Computed values

r2SCAN meta-GGA gives Ge on Ga's site next to Mg on Ga's site in wurtzite GaN (P63mc) (charge 0) a Bader atomic charge at a single N site (distance to defect centre: 1.1 Å) of -1.71 e, an avg. Bader charge (2 N sites, 2.5 Å from defect center) of -1.61 e, an avg. Bader charge (2 N sites, 2.6 Å from defect center) of -1.72 e, a Bader atomic charge at a single Ga site (distance to defect centre: 2.7 Å) of 1.62 e, an avg. Bader charge (2 Ga sites, 2.8 Å from defect center) of 1.61 e and a Bader atomic charge at a single N site (distance to defect centre: 3.3 Å) of -1.61 e. r2SCAN on r2SCAN+rVV10 geometries gives an N atom (in C6H18MoN3; bonded to 2 C and Mo; accepting an H bond from O; one of 3 alike) of the adsorbed product of the step O-H* + Mo(NMe2)4 → O-Mo(NMe2)3* + HNMe2 on α-cristobalite SiO2(101) with 4.9 single silanols per nm² (coverage 0.61 per nm²) (remark: the product may have lower forms) a ground-state QTAIM charge of N of -1.19 e, a Bader charge of N with the core hole (hole charge included) of -1.18 e, an adsorbate's uptake of Bader electrons in response to core ionisation (overstates the charge transfer) of 0.15 and a highest minus lowest initial-state N 1s core-level shift (CLS) among like atoms of 0.23 eV. r2SCAN on r2SCAN+rVV10 geometries gives an N atom (bonded to 3 H, and to Si of the surface; donating 2 H bonds to Cl) of intact adsorbed NH3 on Si0.5Ge0.5(100)-(2×1), with one Cl on each dimer atom (coverage 0.82 per nm²) (remark: one random arrangement of the alloy) a ground-state QTAIM charge of N of -1.42 e, a Bader charge of N with the core hole (hole charge included) of -1.40 e and an adsorbate's uptake of Bader electrons in response to core ionisation (overstates the charge transfer) of 0.25. r2SCAN meta-GGA gives a pair made of a Mg dopant on an Al site and an Y dopant on an Al site in wurtzite aluminum nitride (charge state -1) a Bader atomic charge at a single N site (distance to defect centre: 1.4 Å) of -2.22 e, a Bader atomic charge at a single N site (distance to defect centre: 2.0 Å) of -2.37 e, an avg. Bader charge (2 N sites, 2.8 Å from defect center) of -2.28 e, an avg. Bader charge (3 Al sites, 2.8 Å from defect center) of 2.40 e, an avg. Bader charge (2 N sites, 3.1 Å from defect center) of -2.37 e and a Bader atomic charge at a single N site (distance to defect centre: 3.6 Å) of -2.30 e. r2SCAN (VASP) gives a substitutional nitrogen atom occupying the silicon site at the (0001) stacking fault of type I3 (T2) in hexagonal silicon (P63/mmc, #194) (charge state +1) a Bader charge of N at the site nearest the fault plane of -2.1 e, a d_min(N–Si) at the site closest to the fault plane of 2.015 Å, an off-site shift Δr(N) at the site closest to the fault of 0.02 Å, a smallest nitrogen–silicon separation well away from the fault of 2.012 Å and a distance of the N atom from its ideal site in the bulk-like region far from the fault of 0.02 Å. r2SCAN on r2SCAN+rVV10 geometries predicts that an N atom (bonded to 2 C, and to La of the surface) of intact adsorbed pyridine on La2O3(0001) (hexagonal, hydroxylated, 10.0 OH/nm²) (at a coverage of 0.83/nm²) (remark: one of several forms of this termination; the surface is metastable, as it has a lower form) has a ground-state QTAIM charge of N of -1.32 e.